* COTi₂(001) surface (P4/nmm, tetragonal), slab: large: BEEF-vdW, on RPBE's structures BEEF-vdW hydrogen adsorption energy E_ads 0.03 eV
* Bi₆C₂₀In₇Pb₆TeTi₈TlZr₂₈(001) surface (Cm, monoclinic), slab: large: BEEF-vdW, on RPBE's structures BEEF-vdW hydrogen adsorption energy E_ads -0.37 eV, OH adsorption energy (BEEF-vdW) 0.20 eV, BEEF-vdW adsorption energy of H relative to that of OH -0.58 eV
* PdAuBi₃ intermetallic (P2₁/m, monoclinic), (001) surface plane, slab: large: BEEF-vdW, on RPBE's structures (remark: relaxed again to a volume 8% larger than its try's) BEEF-vdW hydrogen adsorption energy E_ads 0.48 eV, CO adsorption energy (BEEF-vdW) -0.10 eV, BEEF-vdW adsorption energy of H relative to that of CO 0.59 eV
* platinum telluride PtTe (R3̄m, rhombohedral), (0001) surface plane, slab: large: BEEF-vdW, on RPBE's structures BEEF-vdW hydrogen adsorption energy E_ads 0.59 eV, OOH adsorption energy (BEEF-vdW) 4.06 eV, BEEF-vdW adsorption energy of H relative to that of OOH -3.47 eV
* Ti2CuAuSi2 (P-4m2), (111) surface: BEEF-vdW, on RPBE's structures BEEF-vdW hydrogen adsorption energy E_ads -0.15 eV
* Ir₃PtSn₄ intermetallic (P2₁/c, monoclinic), (100) surface plane, slab: large: BEEF-vdW, on RPBE's structures BEEF-vdW hydrogen adsorption energy E_ads -0.34 eV, BEEF-vdW sulfur adsorption energy E_ads -0.44 eV, ΔE_H* − ΔE_S* from BEEF-vdW 0.10 eV
* Ni3RhAs4Se4 (P1), (100) surface, slab: large: BEEF-vdW, on RPBE's structures BEEF-vdW hydrogen adsorption energy E_ads 0.30 eV, BEEF-vdW sulfur adsorption energy E_ads 0.21 eV, ΔE_H* − ΔE_S* from BEEF-vdW 0.10 eV
* MgPd₂Ga intermetallic (P6₃/mmc, hexagonal), (0001) surface plane: BEEF-vdW, on RPBE's structures BEEF-vdW hydrogen adsorption energy E_ads -0.25 eV, CO adsorption energy (BEEF-vdW) -0.68 eV, BEEF-vdW adsorption energy of H relative to that of CO 0.42 eV